Computed values

With DFT (r2SCAN), we obtain for Cu2TiSe3 [C2/m, monoclinic] a magnetic moment per atom of 0.00 μB per atom.

With hybrid DFT (HSE06), we obtain for Sr3Nb5O15 [P4/mbm, tetragonal] a magnetic moment per atom of 0.00 μB per atom.

Calculations on hexagonal K2MnF6 with hybrid DFT (HSE06) (remark: the magnetic order is undecided) yield a magnetic moment per atom of 0.33 μB per atom.

With DFT (r2SCAN), we obtain for Tm2Au2Sn [P42/mnm, tetragonal] (remark: 4f moments left out) a magnetic moment per atom of 0.00 μB per atom.

With r2SCAN+U, we obtain for BaCuO2 [Cmcm, orthorhombic] a magnetic moment per atom of 0.00 μB per atom.

Calculations on ThTi2O6 [C2/m] with r2SCAN+rVV10 yield a magnetic moment per atom of 0.00 μB per atom.

With rev-vdW-DF2, we obtain for PdTeICl [P-1, triclinic] a magnetic moment per atom of 0.00 μB per atom.

Calculations on La4CoSn [C2/m] with DFT (r2SCAN) (remark: the magnetic order is undecided) yield a magnetic moment per atom of 0.05 μB per atom.

Calculations on Mo2O5 [I-4, tetragonal] with hybrid DFT (HSE06) yield a magnetic moment per atom of 0.06 μB per atom.

With DFT (r2SCAN), we obtain for Ta3B4 [Immm, orthorhombic] a magnetic moment per atom of 0.00 μB per atom.

Calculations on CaSiTeO6 [P312] with DFT (r2SCAN) yield a magnetic moment per atom of 0.00 μB per atom.

With hybrid DFT (HSE06), we obtain for MgSn2O5 [Cmcm, orthorhombic] a magnetic moment per atom of 0.00 μB per atom.

Calculations on Ti3Mn [Immm, orthorhombic] with r2SCAN+rVV10 yield a magnetic moment per atom of 0.00 μB per atom.

With DFT (r2SCAN), we obtain for MgGe2O5 [Pbam] a magnetic moment per atom of 0.00 μB per atom.

Calculations on Fe5Al2Si [I4/mmm, tetragonal] with DFT (r2SCAN) yield a magnetic moment per atom of 0.00 μB per atom.

Calculations on orthorhombic perovskite CaCrO3 with r2SCAN+U yield a magnetic moment per atom of 0.00 μB per atom.

With DFT (r2SCAN), we obtain for Zr4Ir2N [Fd-3m, cubic] a magnetic moment per atom of 0.00 μB per atom.

Calculations on La2Cu2Tl [Cmmm] with DFT (r2SCAN) yield a magnetic moment per atom of 0.00 μB per atom.

With r2SCANh, we obtain for ordered In0.25Ga0.75N [Cm, monoclinic] a magnetic moment per atom of 0.00 μB per atom.

With r2SCAN+U, we obtain for CuNiMnO4 [Imma, orthorhombic] a magnetic moment per atom of 0.57 μB per atom.

With r2SCAN+rVV10, we obtain for Zr4AuIn3 [P4/mmm, tetragonal] a magnetic moment per atom of 0.00 μB per atom.

Calculations on Ruddlesden–Popper Sr3Sn2O7 [Cmc21, orthorhombic] with DFT (r2SCAN) yield a magnetic moment per atom of 0.00 μB per atom.

With DFT (r2SCAN), we obtain for CuHg2BSe4 [I-42m, tetragonal] a magnetic moment per atom of 0.00 μB per atom.

With r2SCAN+rVV10, we obtain for InSnBr3 [R3c, rhombohedral] a magnetic moment per atom of 0.00 μB per atom.